Ce2NiRh5B2 (I4/mmm); MACE-MPA-0 (machine-learned potential); frequency of the lowest Γ-point optical mode (negative values denote imaginary frequencies) 48.23 cm^-1